Calculated properties

Formula & Symmetry & System & Theory & Remark & Result \\
\hline
amorphous multicomponent oxide with In, Ga and Zn cations in a mole ratio of 1:3:2 & - & O atom (bonded to 2 Ga and 1 Zn; 3.01 Å from the defect) at an O vacancy holding two H (charge +2; as one H on metal and a hydroxyl; the missing O was bonded to 2 In, 1 Ga and 1 Zn; nearest metals Ga at 1.7 Å, In at 2.2 Å, Zn at 2.6 Å, In at 2.7 Å and Ga at 3.7 Å) & r²SCAN & such values missed their lab check; a learned potential made the glass; the sign means little, as η is near 1 & quadrupole coupling C_Q of ¹⁷O 4.91 MHz; field-gradient asymmetry η 0.96 \\
F-terminated amorphous Al$_2$O$_3$ (7.2 F nm⁻²) & - & Ga atom (bonded to 3 C, and to O of the surface) of intact adsorbed GaMe3, adsorption density 0.90 nm⁻² & r²SCAN ΔSCF on r²SCAN+rVV10 geometries & not checked against measurements; one small patch, and a learned potential made the glass; the surface is metastable, as it has a lower form; at best metastable, as a reacted form is lower; a bond of the surface opens & core-level Ga 2p3/2 binding-energy shift (relative to Ga bonded to 3 C in gaseous GaMe3) 0.90 eV; initial-state part of the Ga 2p3/2 shift (relative to Ga bonded to 3 C in gaseous GaMe3) 1.78 eV; final-state (screening) part of the Ga 2p3/2 shift (relative to Ga bonded to 3 C in gaseous GaMe3) -0.88 eV \\
amorphous multicomponent oxide with In, Ga and Zn cations in a mole ratio of 10:1:1 & - & O atom (neighbours In at 2.09 Å (which has 5 O), In at 2.13 Å (4 O), Zn at 2.17 Å (4 O), In at 2.39 Å (5 O); 1.39 Å from the defect) at an O vacancy (charge +2; the missing O was bonded to 4 In; nearest metals In at 2.1 Å, In at 2.4 Å, In at 2.6 Å, In at 2.6 Å and Zn at 3.4 Å) & r²SCAN ΔSCF & not checked against measurements; a learned potential made the glass; without the cell's charged background, about 0.2 eV higher per unit of positive charge & core-level O 1s binding-energy shift (relative to its element's mean in the defect-free film) 1.12 eV \\
gaseous CoCp(CNMe) & - & name: (cyclopentadienyl)(methyl isocyanide)cobalt & ωB97X-D3(BJ) & - & shortest Co-C distance (center to ligand) 1.853 Å; longest Co-C distance (center to ligand) 2.237 Å; C-Co-Cp angle 140 degrees \\
sphalerite-structure Al$_{0.83}$Sc$_{0.17}$N:La (4.17 at.% of cations) & - & zero stress, one Al$_{38}$Sc$_8$La$_2$N$_{48}$ special quasirandom structure (SQS) & r²SCAN+rVV10 & - & effective coordination number of Al 4.0; mean bond length of Al 1.908 Å; effective coordination number of Sc 4.0; mean bond length of Sc 2.068 Å; effective coordination number of La 4.0; mean bond length of La 2.299 Å \\
reaction Ru(CH2CHCHCH2)(PhEt)* → Ru(cyclo[C(CHCH3)CHCHCHCHCH])(CH2CHCHCH2)* + H* on Ru(0001) & - & PhEt: ethylbenzene & rev-vdW-DF2 & this method missed its lab check & activation barrier from the adsorbed reactant 0.46 eV; energy of the transition state relative to the gas-phase reactant -2.93 eV \\
amorphous In-Zn oxide (In:Zn = 5:1) & - & In atom (bonded to 5 O at 2.07 to 2.30 Å), defect-free, quenched sample 2 & r²SCAN & such values missed their lab check, which had only other elements; a learned potential made the glass & quadrupole coupling C_Q of ¹¹⁵In -218 MHz; field-gradient asymmetry η 0.61 \\
aqueous equilibrium [Sn(H2O)6]⁴⁺ + Cl⁻ ⇌ [SnCl(H2O)5]³⁺ + H2O & - & - & ωB97M-V/C-PCM//B3LYP-D4 with no outer waters & the same calculation in ωB97M-V/SMD missed its lab check & log10 of the binding constant at 25 °C 28.7 \\
bare W(110) & - & reaction Mo(C6H6)2 → C12H11Mo* + H* (by C-H scission) at a full inhibitor layer of aniline (bound by aniline → C6H6N* + ½ H2; 2.0 per nm²), 1.48 nm² cell & optB88-vdW//r²SCAN+rVV10 & not checked against measurements; a spectator ligand has slipped on or left its metal; a structure isn't fully relaxed; other bonds change too & reaction energy (from the separated reactants to the adsorbed products) 0.32 eV \\
a 5-atom Mo cluster on TiN(111), with a full layer of O in the places of the next N & - & unreacted with the surface & PBEsol & the same calculation in r2SCAN+rVV10 missed its lab check; an idealized termination & energy of the heaped or upright form less the flat-lying form -0.87 eV \\
methylated amorphous SiO2 (a model of SiOCH), with 2.8 Si-CH3 and 1.4 OH per nm² & - & reaction O-H* + SiH3(NSi2H6) → O-SiH2(NSi2H6)* + H2, 1.45 nm² cell, gas at 10 Pa & transition-state theory on optB88-vdW//r²SCAN+rVV10 & r2SCAN+rVV10 missed its lab check on sticking probabilities; one patch of a glass that a learned potential made; the slab may have a lower form; with estimated vibrations & log10 of the net rate per site in s⁻¹, ignoring competing reactions (150 °C) -9.4; log10 of the net rate per site in s⁻¹, ignoring competing reactions (250 °C) -7.9; log10 of the net rate per site in s⁻¹, ignoring competing reactions (350 °C) -6.8; log10 of the net rate per site in s⁻¹, ignoring competing reactions (450 °C) -6.0 \\
Dy-doped monoclinic ZrO$_2$ (P21/c) with Dy on 12.5% of cation sites and charge-compensating vacancies on 3.12% of O sites & - & zero stress, one Zr$_{28}$Dy$_4$O$_{62}$ special quasirandom structure (SQS) & PBEsol & - & mean static permittivity (at fixed strain) 20.3; lowest principal static permittivity (at fixed strain) 17.5; middle principal static permittivity (at fixed strain) 20.8; highest principal static permittivity (at fixed strain) 22.6 \\
clean Mo(110) surface & - & reaction Mo(PhEt)2 → C16H19Mo* + H* (by C-H scission; Mo(PhEt)2 = bis(ethylbenzene)molybdenum) at a full inhibitor layer of 3-hexyne (bound by hexyne → C6H9* + ½ H2; 3.3 per nm²), less one molecule per cell,, at a gas pressure of 10 Pa, in a 1.54 nm² simulation cell & transition-state theory on optB88-vdW//r²SCAN+rVV10 & not checked against measurements; a structure isn't fully relaxed; assumes that the H is carried off; with estimated vibrations & log10 of the net rate per site in s⁻¹, ignoring competing reactions (150 °C) 2.2; log10 of the net rate per site in s⁻¹, ignoring competing reactions (250 °C) 1.3; log10 of the net rate per site in s⁻¹, ignoring competing reactions (350 °C) 0.8 \\
4H-silicon carbide & - & F$_{\mathrm{C}}$–V$_{\mathrm{Si}}$ pair, 4H polytype, charge 0, spin 1/2, on the hexagonal site of C and the quasi-cubic site of Si, about C1 symmetry, nucleus: Si with 4 C at 1.83 to 1.90 Å, 1.83 Å from the atom with the most spin, the 2nd highest in isotropic coupling's size of 3 such & HSE06 & the isotropic part lacks core polarization & principal ²⁹Si hyperfine value (smallest in size) 28.5 MHz; principal ²⁹Si hyperfine value (middle in size) 28.9 MHz; principal ²⁹Si hyperfine value (largest in size) 30.2 MHz \\
amorphous InGaO_x (In/Ga = 3/1) & - & O atom (bonded to 4 In; 2.75 Å from the defect) at an O vacancy (charge +2; the missing O was bonded to 4 In; nearest metals In at 2.3 Å, In at 2.3 Å, In at 2.5 Å, In at 3.0 Å and In at 3.2 Å) & r²SCAN & not checked against measurements; a learned potential made the glass; includes a lasting rearrangement of the glass; without the cell's charged background, about 0.2 eV higher per unit of positive charge; with the core hole its sign may differ & initial-state O 1s binding-energy shift (relative to its element's mean in the defect-free film) -0.01 eV; initial-state O 1s binding-energy shift (relative to the same atom without the defect) 0.26 eV \\
reaction MoO2Br2* + SiCl3* → MoO2Br* + SiBrCl3* on Si-terminated hexagonal MoSi2(10-11) & - & - & harmonic transition-state theory on RPBE//rev-vdW-DF2 & the surface itself rearranges; a lower path, on which other bonds change too, may exist; further bonds break past the saddle & log10 of the forward rate constant in s⁻¹ (200 °C, per site at unit coverages) -1.2; log10 of the forward rate constant in s⁻¹ (300 °C, per site at unit coverages) 1.2; log10 of the forward rate constant in s⁻¹ (400 °C, per site at unit coverages) 2.9; log10 of the backward rate constant in s⁻¹ (300 °C, per site at unit coverages) 0.6 \\
gaseous Mo(NtBu)2Br & - & name: bromobis(tert-butylimido)molybdenum & ωB97X-D3(BJ) & - & Mo-N distance (center to ligand) 1.718 Å; Mo-Br distance 2.453 Å; Br-Mo-N angle 120 degrees; N-Mo-N angle 112 degrees \\
a-InGaZnO$_4$ (low density, 4.75 g/cc) & - & Zn atom (bonded to 4 O; 3.51 Å from the defect) at interstitial H (charge -1; as H on metal; nearest metals Ga at 1.6 Å, In at 2.3 Å, Zn at 2.7 Å, Ga at 3.0 Å and Ga at 3.0 Å) & r²SCAN & such values missed their lab check; a learned potential made the glass; usually not the lowest form at this charge; includes a lasting rearrangement of the glass & quadrupole coupling C_Q of ⁶⁷Zn 21.6 MHz; field-gradient asymmetry η 0.34 \\
silyl-transfer reaction Al(C$_2$H$_5$)$_3$ + SiH$_4$ → Al(C$_2$H$_5$)$_2$(SiH$_3$) + C$_2$H$_6$ in the gas phase & - & - & CCSD(T)//ωB97X-D3(BJ) & not checked against measurements & reaction enthalpy at 298 K -13.0 kJ/mol \\
unimolecular decomposition ReO$_2$(OH)⁻ → O + ReO(OH)⁻ in vacuum & - & - & ωB97M-V//ωB97X-D3(BJ) & not checked against measurements & dissociation energy at 0 K 6.94 eV \\
gallium nitride & - & W$_{\mathrm{i}}$, spin magnetic moments of 2 and 1 μB in charge states +2 and +1, respectively, metastable in charge state +1 & DD-r²SCAN & from an extrapolated curve; such barriers missed their lab check, and real ones can be far lower & classical capture barrier from the configuration-coordinate curves (electron capture at charge +2) 0.00 eV \\
gas-phase DEA reaction e⁻ + SI → S + I⁻ & - & - & PBE0-D3(BJ)//ωB97X-D3(BJ) & not checked against measurements & thermochemical threshold energy at 0 K -0.63 eV \\
amorphous GaZnO_x (Ga/Zn = 5/1) & - & Ga atom (bonded to 4 O at 1.82 to 1.89 Å), quenched, defect-free, sample ID 1 & r²SCAN with semicore states & such values missed their lab check; a learned potential made the glass & quadrupole coupling C_Q of ⁷¹Ga -17.8 MHz \\
monoclinic hafnia & P2$_1$/c & As$_{\mathrm{Hf}}$, charge -2, spin 1/2, about C1 symmetry, nucleus: Hf with 7 O at 1.96 to 2.27 Å, 3.29 Å from the atom with the most spin & DD-PBE0 on HSE06 geometries & this charge is never the stable one & net spin on the atom (in its Voronoi cell) 0.004 electrons \\